Relaxed structures from a DFT study of N on O's site near the interface of amorphous HfO2 on amorphous InGa3Zn2O8

They can include metastable forms and reference structures, such as a clean host or a free molecule. Learned potentials proposed many of the starting structures, and made any amorphous part.

A periodic cell (Ga30Hf40In10NO159Zn20, charge +5), relaxed in HSE06:
260
Lattice="11 0 0 0 11 0 0 0 25.96" pbc="T T T"
Ga 0.89 4.762 0.267
O 0.642 1.262 0.424
Ga 1.859 9.264 0.597
O 4.577 5.652 0.679
O 0.699 7.859 0.719
O 4.35 10.948 0.659
O 3.539 8.407 0.9
Zn 4.789 1.853 1.035
O 10.28 5.756 0.953
In 9.733 2.41 1.122
O 7.697 9.911 1.306
Zn 7.29 0.812 1.717
O 1.87 5.468 1.715
O 7.252 5.849 1.663
Zn 7.14 7.93 1.804
In 9.781 9.833 1.87
O 1.008 10.278 1.936
O 6.239 2.612 2.148
Zn 5.77 4.573 2.111
Ga 4.545 9.76 2.114
Ga 1.412 1.274 2.154
O 3.169 2 2.196
Ga 0.528 6.747 2.28
O 9.149 7.8 2.309
O 0.609 3.029 2.367
O 9.318 0.847 2.487
Ga 8.928 5.552 2.546
In 3.475 6.776 2.464
O 8.891 3.682 2.571
Zn 2.703 3.823 2.734
O 5.258 8.069 2.853
O 5.787 0.053 3.008
O 1.717 7.853 3.142
O 4.277 4.968 3.382
O 3.344 10.153 3.454
O 10.607 5.765 3.556
Zn 4.05 0.988 3.727
Zn 7.545 2.837 3.658
Ga 1.51 9.657 3.727
Ga 0.232 4.063 3.876
O 1.167 0.759 4.047
O 10.273 9.683 4.038
O 8.168 6.107 4.246
In 10.08 0.833 4.509
In 9.049 7.989 4.47
Ga 6.759 10.689 4.505
O 1.956 4.271 4.58
Ga 5.444 7.936 4.708
O 7.101 8.923 4.691
O 8.016 1.04 4.944
O 3.469 6.966 4.899
O 10.31 2.983 5.038
O 6.605 3.624 5.105
Ga 3.485 5.128 5.169
O 3.702 1.952 5.295
Ga 7.191 5.27 5.507
O 1.607 9.379 5.589
O 5.878 6.506 5.727
O 5.901 0.284 6.02
In 1.882 1.315 5.989
Ga 2.764 8.116 6.121
Zn 5.059 2.958 6.151
O 9.699 7.979 6.447
O 4.566 8.782 6.355
O 10.796 0.415 6.566
Zn 10.961 9.427 6.612
Ga 7.452 1.201 6.766
Ga 10.477 3.463 6.79
O 4.084 4.596 6.862
Ga 4.71 10.477 7.122
O 7.9 5.333 7.241
O 1.072 2.712 7.323
O 10.523 5.212 7.311
O 3.002 0.113 7.412
Zn 5.659 7.342 7.404
O 6.309 2.415 7.589
O 9.099 2.407 7.554
Ga 9.143 6.672 7.582
O 2.031 7.557 7.72
O 8.292 10.887 7.838
Ga 9.923 0.737 8.234
Zn 0.94 6.009 8.19
O 7.325 7.775 8.339
In 7.71 3.716 8.559
O 0.328 9.994 8.7
O 5.701 10.526 8.673
Ga 4.244 4.798 8.762
O 4.548 6.749 8.918
Ga 7.39 9.575 8.869
Ga 2.148 10.475 8.903
Zn 1.881 2.738 8.973
Zn 5.457 1.632 9.212
O 3.819 3.04 9.248
O 10.15 7.054 9.192
Ga 2.823 7.532 9.439
O 2.358 5.634 9.591
O 3.388 9.307 9.635
O 6.076 4.758 9.696
O 1.915 0.902 10.009
Ga 10.661 8.797 9.973
O 9.924 1.266 10.094
O 7.172 2.184 10.083
O 8.9 9.489 10.136
O 8.905 4.366 10.21
In 6.321 6.834 10.189
Ga 9.501 6.044 10.634
O 1.263 7.947 10.63
O 6.366 9.012 10.578
O 1.243 3.341 10.736
Ga 4.79 10.061 10.691
O 4.8 0.879 10.867
Ga 8.348 1.287 11.117
Zn 0.477 0.448 11.184
In 3.251 2.139 11.268
Zn 6.992 3.772 11.253
Ga 1.857 5.056 11.32
O 8.133 7.023 11.304
In 10.363 3.236 11.592
Ga 7.932 8.972 11.647
O 10.887 5.422 11.692
O 3.439 4.143 11.87
O 10.944 9.665 11.903
O 5.167 6.704 11.952
O 7.819 10.994 12.274
O 8.433 2.816 12.418
O 4.41 9.571 12.434
Ga 0.976 8.149 12.508
Ga 4.731 5.129 12.646
O 10.709 1.314 12.763
O 1.935 6.379 12.825
O 2.495 1.084 12.903
O 6.15 3.991 13.06
Zn 5.547 8.219 13.151
O 7.448 8.664 13.389
O 0.496 3.674 13.501
O 10.477 7.529 13.532
Zn 10.166 10.473 13.492
Zn 3.185 10.383 13.566
Hf 0.069 5.609 13.836
O 8.992 5.323 13.943
O 1.961 8.706 14.066
Hf 7.264 0.375 14.198
Hf 1.179 1.907 14.155
Zn 8.603 7.36 14.214
Hf 7.823 3.807 14.266
O 4.027 5.237 14.367
Hf 3.025 6.997 14.654
O 5.568 1.718 14.887
O 4.862 7.805 14.946
O 8.34 1.96 15.015
O 8.856 10.518 14.974
O 0.411 0.059 15.06
O 2.833 2.653 15.22
Hf 4.712 3.549 15.244
O 1.451 5.85 15.334
O 6.038 10.256 15.276
O 3.018 10.642 15.508
O 6.492 4.575 15.678
O 0.376 2.37 16.078
O 7.868 7.451 16.121
Hf 9.82 0.995 16.187
Hf 1.363 9.578 16.201
O 10.33 5.252 16.306
Hf 4.684 0.379 16.358
Hf 6.146 8.57 16.388
O 8.7 3.956 16.485
O 2.613 7.669 16.619
O 10.877 7.983 16.611
N 9.746 4.369 16.95
O 4.295 3.536 17.142
Hf 2.171 2.762 17.177
Hf 0.957 6.409 17.24
O 10.229 10.359 17.424
Hf 6.855 5.67 17.465
O 4.777 9.607 17.541
O 5.422 7.055 17.618
O 6.092 1.051 17.679
Hf 9.114 8.376 17.705
O 3.476 1.325 17.834
O 7.439 9.491 17.88
O 9.498 1.792 18.005
O 1.808 4.55 17.968
O 2.086 9.906 17.968
O 8.347 6.589 18.503
Hf 3.64 8.022 18.472
O 1.06 1.759 18.642
O 6.364 4.361 18.727
Hf 5.33 2.65 18.809
O 10.867 5.606 18.901
Hf 10.505 3.417 19.004
O 1.681 7.409 19.005
Hf 10.213 0.314 19.261
Hf 6.616 10.935 19.376
Hf 2.761 0.277 19.454
O 10.117 8.287 19.452
O 3.772 6.219 19.658
O 7.032 1.937 19.896
O 8.931 4.235 19.883
O 4.741 0.832 20.005
Hf 1.774 5.527 20.039
O 3.533 9.332 20.039
O 8.531 10.651 20.116
O 0.864 10.637 20.241
Hf 9.439 6.225 20.337
O 4.372 3.394 20.426
O 10.043 1.934 20.529
O 0.859 3.777 20.477
Hf 0.806 8.629 20.652
O 6.274 9.683 20.99
O 2.482 1.517 21.127
Hf 7.763 3.194 21.318
Hf 4.625 5.247 21.347
O 0.364 6.635 21.272
O 8.176 7.513 21.275
Hf 0.672 2.097 21.682
O 6.614 4.834 21.689
O 2.607 5.474 21.848
Hf 4.461 8.976 21.917
Hf 8.203 9.457 21.852
O 5.325 7.098 21.985
O 10.354 9.331 21.957
Hf 4.309 1.939 22.066
O 2.323 8.313 22.052
O 9.042 5.272 22.215
O 6.3 2.127 22.506
O 4.284 10.893 22.53
O 4.26 3.903 22.938
Hf 7.277 6.509 22.863
O 8.753 2.675 22.994
O 0.532 3.347 23.195
Hf 1.675 6.69 23.186
O 0.519 0.802 23.298
O 7.313 8.523 23.465
O 8.763 10.598 23.499
Hf 10.738 10.042 23.837
Hf 9.68 4.295 23.917
O 3.212 1.633 24.027
O 0.358 8.105 23.973
O 4.327 8.841 24.016
Hf 7.146 2.101 24.434
O 5.878 5.865 24.399
O 3.182 6.297 24.407
O 0.359 5.691 24.524
O 8.656 6.301 24.514
O 6.127 0.191 24.643
Hf 3.959 10.784 24.59
Hf 1.321 2.119 24.749
Hf 4.187 4.395 24.874
O 1.958 10.196 24.984
O 8.068 3.816 25.095
Hf 7.548 9.866 25.158
O 5.449 2.901 25.396
Hf 10.225 7.256 25.434
Hf 4.725 7.377 25.371
O 2.372 3.75 25.534
O 9.663 9.3 25.55
O 10.706 3.42 25.558
Zn 7.285 5.428 25.774
O 8.247 1.175 25.886
O 6.417 8.25 25.917

A periodic cell (Ga60Hf80In20NO319Zn40, charge +5), relaxed in HSE06:
520
Lattice="11 11 0 -11 11 0 0 0 25.96" pbc="T T T"
O -4.689 8.344 0.002
Ga 0.886 4.793 0.227
Ga 0.864 15.82 0.178
O 0.642 1.306 0.396
O 0.62 12.286 0.393
Ga -9.195 9.323 0.541
Ga 1.845 9.291 0.589
O -6.712 10.972 0.642
O 4.526 5.705 0.702
O 4.32 10.971 0.659
O 4.518 16.716 0.704
O 0.61 18.945 0.701
O 0.648 7.923 0.773
O -7.539 8.448 0.889
O 3.515 8.434 0.904
O -0.746 16.814 0.893
O -0.72 5.78 0.972
Zn -6.252 12.874 0.999
Zn 4.759 12.88 1.004
In -1.268 2.436 1.119
In -1.28 13.417 1.091
O 7.701 9.934 1.248
O -3.316 9.931 1.343
O -3.782 16.858 1.642
O 1.856 5.468 1.7
O -3.806 5.862 1.727
Zn -3.736 11.834 1.72
Zn 7.277 11.823 1.679
O 1.819 16.484 1.66
Zn -3.911 7.952 1.808
Zn 7.111 7.95 1.767
In 9.762 9.836 1.827
In -1.234 9.821 1.867
O -10.021 10.315 1.914
O 1.015 10.308 1.941
Ga -6.51 9.77 2.085
Ga 4.524 9.771 2.101
Ga -9.606 12.284 2.136
Ga 1.39 12.27 2.133
O -4.791 13.621 2.13
O 6.212 13.618 2.141
Zn -5.277 15.583 2.057
Zn 5.718 15.578 2.116
O -7.853 13.014 2.192
O 3.14 13.012 2.174
Ga 0.487 17.765 2.221
Ga 0.532 6.741 2.284
O -1.915 7.782 2.331
O -1.91 18.813 2.308
O 0.58 3.023 2.384
In 3.481 6.766 2.442
O 0.581 14.011 2.371
In 3.44 17.771 2.433
O -1.672 11.856 2.473
O 9.304 11.855 2.474
O -2.119 14.704 2.538
Ga -2.103 16.581 2.507
O -2.118 3.709 2.565
Ga -2.089 5.587 2.554
Zn 2.667 3.832 2.722
Zn 2.629 14.832 2.696
O -5.795 8.077 2.847
O 5.247 8.08 2.848
O -5.252 11.055 2.993
O 5.788 11.054 2.98
O 1.731 7.85 3.142
O 1.68 18.846 3.115
O 4.258 4.946 3.376
O -7.699 10.164 3.435
O 4.215 15.942 3.364
O 3.348 10.169 3.464
O -0.423 16.776 3.506
O -0.391 5.777 3.569
Zn -3.471 13.864 3.62
Zn 7.534 13.853 3.634
Ga -9.53 9.652 3.706
Ga 1.519 9.654 3.726
Zn -6.979 11.991 3.714
Zn 4.052 12.014 3.698
Ga 0.2 4.062 3.89
Ga 0.169 15.067 3.853
O -0.735 9.665 4.019
O 1.16 11.749 4.05
O -9.846 11.762 4.049
O -0.726 20.676 3.99
O -2.845 17.1 4.23
O -2.807 6.074 4.297
In -1.962 7.974 4.488
Ga -4.262 10.667 4.47
Ga 6.748 10.689 4.484
In -0.925 11.821 4.498
In 10.07 11.821 4.496
In -1.96 18.989 4.459
O 1.933 4.258 4.577
O 1.892 15.285 4.556
Ga -5.576 7.901 4.694
Ga 5.436 7.931 4.701
O -3.918 8.901 4.661
O 7.092 8.925 4.688
O 3.459 6.938 4.893
O -2.989 12 4.923
O 8.008 12.028 4.939
O 3.46 17.942 4.875
O -0.725 2.977 5.046
O -0.739 13.983 5.022
O -4.397 14.604 5.092
O 6.587 14.614 5.086
Ga 3.44 16.098 5.146
Ga 3.472 5.102 5.162
O -7.31 12.937 5.298
O 3.682 12.989 5.255
Ga -3.797 5.235 5.548
Ga -3.808 16.252 5.493
O 1.599 9.339 5.585
O 1.593 20.348 5.564
O -5.108 6.487 5.726
O 5.877 6.488 5.7
O -5.106 11.262 5.993
O 5.861 11.291 5.977
In -9.126 12.291 6.002
In 1.886 12.301 5.971
Ga 2.744 8.064 6.129
Zn -5.946 13.941 6.149
Zn 5.052 13.949 6.149
Ga 2.76 19.094 6.1
O -6.436 8.754 6.321
O 4.554 8.75 6.34
O -1.29 18.956 6.422
O -0.211 0.378 6.548
O -1.301 7.951 6.461
Zn -0.038 9.396 6.624
O -0.207 11.39 6.552
Ga -3.54 12.154 6.745
Zn -0.007 20.379 6.657
Ga -0.561 3.445 6.806
O 4.086 4.574 6.845
Ga 7.427 12.188 6.759
Ga -0.532 14.452 6.776
O 4.054 15.58 6.83
Ga -6.283 10.439 7.097
Ga 4.707 10.448 7.098
O -3.088 16.293 7.217
O 1.038 2.676 7.329
O -0.487 5.184 7.331
O -3.087 5.262 7.28
O 1.065 13.692 7.292
O -0.478 16.198 7.287
Zn -5.324 7.327 7.403
Zn 5.634 7.29 7.39
O -7.994 11.057 7.391
O 2.998 11.092 7.375
O -1.897 13.374 7.539
O -1.929 2.392 7.58
Ga -1.889 6.66 7.618
O -4.676 13.376 7.561
O 6.298 13.4 7.577
Ga -1.886 17.678 7.581
O 2.018 7.478 7.714
O 2.042 18.537 7.699
O -2.694 10.848 7.824
O 8.279 10.846 7.785
O 7.353 7.727 8.25
Ga -1.072 11.711 8.226
Ga 9.903 11.708 8.188
Zn 0.924 17.008 8.191
Zn 0.912 5.942 8.277
O -3.617 7.729 8.29
O -5.263 10.453 8.622
O 5.729 10.504 8.614
In -3.282 14.687 8.552
In -3.329 3.684 8.676
O 0.333 9.943 8.67
Ga 4.256 15.77 8.731
O 0.386 20.903 8.662
Ga 4.19 4.748 8.774
Ga 7.393 9.515 8.825
O 4.538 6.687 8.891
O -6.444 6.768 8.891
Ga -3.573 9.516 8.86
Ga -8.822 10.429 8.908
Ga 2.155 10.424 8.87
Zn 1.889 13.7 8.938
Zn 1.761 2.723 9.026
O -0.855 6.974 9.23
Zn -5.505 12.583 9.16
Zn 5.454 12.611 9.202
O -7.229 13.974 9.171
O 3.816 13.993 9.204
O -0.808 18.026 9.162
Ga 2.818 7.464 9.44
Ga 2.848 18.502 9.42
O 3.417 9.248 9.524
O 2.386 16.592 9.544
O 2.349 5.556 9.627
O -7.58 9.275 9.647
O 6.016 15.745 9.59
O -4.924 15.693 9.662
O -1.088 1.091 10.03
Ga -0.319 8.749 9.97
O -9.047 11.856 10.002
O 1.933 11.855 9.972
Ga -0.313 19.785 9.988
O -2.063 9.447 10.141
O 8.897 9.431 10.099
O -1.072 12.209 10.082
O 7.156 13.149 10.096
O -3.813 13.167 10.071
In -4.686 6.751 10.2
In 6.328 6.763 10.154
O -2.063 15.314 10.194
O -2.173 4.255 10.466
O 6.342 8.93 10.476
O -4.569 8.956 10.528
O 1.292 7.952 10.591
Ga -1.459 16.995 10.604
O 1.306 18.887 10.613
Ga -1.48 5.957 10.706
Ga -6.139 10.002 10.67
Ga 4.777 9.985 10.653
O 1.253 14.298 10.682
O 1.151 3.229 10.784
O -6.155 11.819 10.779
O 4.788 11.801 10.818
Ga 8.301 12.023 10.97
Ga -2.647 12.262 11.111
Zn 0.472 0.533 11.154
Zn 0.502 11.429 11.153
In -7.674 13.117 11.179
In 3.279 13.104 11.235
O -2.85 17.971 11.174
O -2.875 6.963 11.26
Zn -3.958 14.761 11.255
Ga 1.873 16.019 11.278
Ga 1.85 4.904 11.426
Ga -3.024 8.894 11.647
Ga 7.878 8.935 11.624
In -0.579 14.207 11.631
Zn 7.243 14.55 11.582
O -0.05 16.395 11.646
O 3.562 4.124 11.744
O -0.048 5.39 11.686
O 3.429 15.107 11.827
O 0.046 20.675 11.825
O -5.898 6.719 11.928
O 5.175 6.685 11.885
O -0.002 9.666 11.903
In -0.714 3.204 12
O 7.649 10.795 12.16
O 4.288 9.425 12.331
O -3.211 11.011 12.29
O -6.408 9.544 12.428
O -2.514 13.768 12.41
Ga 1.044 8.132 12.484
O 8.392 13.159 12.486
Ga 1.096 19.136 12.485
Ga 4.761 5.133 12.624
Ga 4.746 16.08 12.55
O 2.042 6.454 12.81
O -0.148 12.347 12.755
O 2.019 17.331 12.811
O 0.026 1.352 12.881
O -8.133 12.142 12.949
O 2.629 12.075 12.917
O 6.179 15.072 13.025
Zn 5.546 8.196 13.11
O -4.778 15.035 13.064
Zn -5.328 8.147 13.192
O 1.259 3.843 13.333
O 7.436 8.422 13.3
O -0.516 7.455 13.38
O -3.438 8.605 13.384
Zn 10.289 10.408 13.44
Zn -0.718 10.562 13.477
O 0.686 14.685 13.471
O -0.39 18.551 13.516
Zn 3.274 10.327 13.603
Zn -7.606 10.365 13.553
O -1.914 16.366 13.714
O -1.319 4.226 13.79
Hf 0.164 16.608 13.813
Hf 0.182 5.591 13.856
Hf 7.419 11.875 14.032
O 2.173 19.652 13.998
Hf 1.578 2.089 14.085
O 1.921 8.737 14.091
Hf -3.7 11.493 14.22
Hf 1.375 12.929 14.187
Hf -3.073 14.9 14.241
Zn -2.309 18.372 14.213
O 4.168 5.325 14.365
O 4.217 16.209 14.392
Zn -2.09 7.683 14.468
Hf 3.151 17.914 14.649
Hf 3.06 7.054 14.682
O 8.828 10.69 14.702
O 5.734 12.975 14.773
O 4.848 7.966 14.916
O -2.057 10.631 14.902
O -5.367 12.836 14.924
O -6.066 7.845 14.981
O 0.536 11.15 15.073
O -2.608 13.076 15.084
Hf 5.626 14.958 15.1
O 0.318 21.558 15.087
O 6.114 10.564 15.229
O 1.608 5.758 15.33
O -4.913 10.376 15.313
O 8.532 13.138 15.31
Hf -6.113 14.699 15.31
O 1.545 16.819 15.33
O -7.924 10.749 15.435
O 3.021 13.384 15.426
O 3.192 10.585 15.529
O -7.991 13.857 15.487
O -3.779 5.017 15.634
O -0.957 5.926 15.624
O -4.243 15.716 15.68
O 0.581 1.935 15.841
Hf -1.941 4.11 15.758
O 0.37 13.519 16.046
O -0.65 16.184 15.996
O -3.086 18.739 16.013
O -3.012 7.839 16.134
Hf -9.423 9.459 16.082
Hf 4.677 11.794 16.149
Hf 9.914 11.766 16.1
N -1.684 15.491 16.127
Hf 1.408 9.569 16.215
Hf -1.104 12.06 16.175
Hf 6.135 8.817 16.315
Hf -6.314 11.523 16.392
Hf -4.826 8.651 16.457
O 2.603 7.787 16.579
O 2.689 18.623 16.598
O -0.091 18.958 16.626
O -0.06 8.089 16.686
O -0.074 4.014 16.994
Hf 0.604 6.162 17.032
O 5.335 14.899 17.086
Hf 1.807 2.933 17.223
Hf 2.087 13.846 17.164
O -6.041 14.963 17.23
O -1.956 15.076 17.229
Hf 0.94 17.375 17.211
O -0.746 10.424 17.348
O 5.354 7.172 17.51
O 9.976 10.283 17.519
O -6.204 9.75 17.575
O 6.065 12.144 17.62
Hf -1.945 19.344 17.644
O -2.569 4.233 17.707
O -5.515 7.164 17.676
Hf -1.864 8.507 17.731
O 4.859 9.748 17.723
O -4.956 12.185 17.723
Hf -4.492 16.604 17.672
O -7.539 12.668 17.829
O -1.457 1.778 17.875
Hf -4.117 5.56 17.855
O 7.402 9.479 17.893
O -8.869 9.991 17.873
O 3.598 12.713 17.883
O 2.085 15.676 17.936
O 2.085 4.818 17.992
O -3.539 9.665 17.963
O 2.117 10.065 17.953
O -1.533 12.711 18.028
Hf 3.572 8.139 18.399
Hf -7.334 8.041 18.471
O -2.812 17.536 18.451
O 1.092 12.796 18.567
O 1.029 1.714 18.657
O -2.713 6.856 18.682
Hf 5.378 13.75 18.84
O -0.155 16.477 18.78
Hf -0.954 3.583 18.875
O -0.292 5.766 18.881
Hf -5.782 13.752 18.899
O 1.604 7.556 19.018
Hf -0.658 14.335 19.028
O 1.654 18.395 18.956
Hf 6.471 10.867 19.21
Hf 10.107 11.388 19.234
Hf -0.856 11.139 19.294
Hf -4.466 11.004 19.382
Hf -8.35 11.39 19.353
Hf 2.767 11.43 19.388
O -4.957 15.702 19.354
O 6.117 15.704 19.438
O -0.938 19.116 19.434
O -0.835 8.864 19.466
O 3.769 6.439 19.623
O 3.782 17.317 19.64
O 7.003 13.018 19.83
Hf 1.727 5.646 19.886
O -4.097 13.074 19.904
O -2.162 15.224 19.921
O -7.513 9.365 20.009
O -6.372 11.897 19.998
O 4.726 11.852 19.977
Hf 1.794 16.488 19.993
O 3.298 9.416 20.098
O -10.221 10.578 20.095
O 8.41 10.675 20.062
O -2.161 4.455 20.23
O -2.61 10.83 20.237
O 0.679 3.903 20.297
O 0.881 10.821 20.303
Hf -1.614 17.232 20.256
O -6.903 14.395 20.437
O 4.252 14.36 20.436
O 0.817 14.743 20.411
O -1.143 2.026 20.484
Hf -1.558 6.367 20.482
O -0.971 12.876 20.492
Hf 0.981 8.778 20.59
Hf 0.763 19.607 20.551
O 6.176 9.642 20.899
O -4.798 9.735 21
O -8.68 12.516 21.135
O 2.487 12.553 21.138
Hf 4.635 5.292 21.153
O 0.356 6.82 21.236
Hf 4.776 16.248 21.189
O 0.353 17.575 21.207
O -2.879 18.504 21.245
O -2.871 7.641 21.328
Hf 7.671 14.172 21.347
Hf -3.364 14.268 21.361
Hf 0.554 2.314 21.547
Hf 0.651 13.053 21.625
O 2.588 5.558 21.715
Hf 8.114 9.473 21.753
O 2.678 16.497 21.772
Hf -6.583 9 21.86
Hf 4.401 8.997 21.893
Hf -2.83 9.57 21.882
O -4.481 15.832 21.905
O -0.722 20.336 21.863
O -4.331 4.84 21.978
O -5.672 7.126 21.965
O 5.281 7.114 21.979
O -0.669 9.456 21.973
Hf -6.826 12.97 22.041
O 2.261 19.323 21.988
Hf 4.278 12.972 22.065
O 2.317 8.381 22.158
O -2.009 16.293 22.198
O -1.857 5.608 22.434
O -6.793 10.913 22.51
O 4.28 10.916 22.535
O -4.812 13.137 22.519
O 6.282 13.09 22.522
Hf -3.739 6.613 22.948
O -6.829 14.944 22.89
O 4.291 14.934 22.908
Hf -3.787 17.545 22.855
O -2.273 2.773 23.01
O -2.326 13.681 22.979
O 0.48 3.455 23.149
Hf 1.63 6.708 23.107
O 0.461 14.336 23.145
Hf 1.667 17.691 23.077
O 0.4 0.893 23.219
O 0.528 11.818 23.296
O 7.232 8.573 23.418
O 8.693 10.625 23.408
O -3.748 8.632 23.514
O -2.268 10.672 23.558
Hf -0.327 21.09 23.702
Hf -0.285 10.074 23.829
Hf -1.355 4.371 23.949
Hf -1.358 15.3 23.862
O 0.349 19.142 23.891
O 0.318 8.129 23.974
O -6.739 8.867 23.986
O 4.325 8.879 24.014
O -7.845 12.662 24.005
O 3.192 12.665 24.027
O 5.827 5.898 24.431
O 3.133 6.33 24.377
Hf -3.92 13.13 24.419
O 0.323 16.717 24.445
O 3.124 17.329 24.388
O 0.332 5.739 24.542
O -5.181 5.94 24.454
Hf 7.12 13.169 24.453
O -2.394 17.359 24.498
Hf -7.084 10.808 24.55
Hf 3.941 10.809 24.577
Hf 1.256 2.135 24.674
O -2.455 6.44 24.693
O -4.923 11.232 24.658
O 6.11 11.247 24.679
Hf 1.292 13.157 24.712
Hf 4.136 4.433 24.784
Hf 4.166 15.457 24.804
O -9.091 10.253 24.934
O 1.953 10.213 24.983
O -2.975 3.888 25.118
Hf 7.513 9.873 25.09
O -2.959 14.84 25.071
Hf -3.483 9.92 25.186
Hf -0.786 18.302 25.333
Hf -0.791 7.3 25.449
Hf -6.345 7.431 25.364
Hf 4.678 7.398 25.351
O -5.599 13.95 25.385
O 5.418 13.963 25.403
O -1.378 20.335 25.447
O -0.316 3.452 25.547
O 2.334 3.772 25.478
O -0.319 14.456 25.533
O 2.344 14.801 25.469
O -1.362 9.342 25.581
Zn -3.735 16.451 25.749
Zn -3.788 5.47 25.831
O 6.378 8.28 25.899
O -2.811 12.212 25.898
O 8.248 12.252 25.877
